First-principles data

Calculations on a substitutional Zn atom next to a substitutional Zn atom in Si-I (charge -1, spin 1/2, about C2h symmetry, nucleus: Si with 1 Zn at 2.33 Å and 3 Si at 2.33 to 2.36 Å, 4.02 Å from the atom with the most spin, mean of 2 alike) with HSE06 (remark: probably depends on the cell's size) yield a site spin magnetisation (Voronoi-cell integration) of 0.001 electrons, a site-projected net spin of s character (PAW sphere) of -0.001 electrons and a Nd↑ − Nd↓ in the atom's PAW sphere of 0.001 electrons.